First-principles data

[PBE+D3(BJ)] In4TeSe2S (space group P3m1), P3m1 order with 12% unlike pairs: relative energy vs. the P3m1 ordering with 0% heteroatomic pairs = -0.380 meV/atom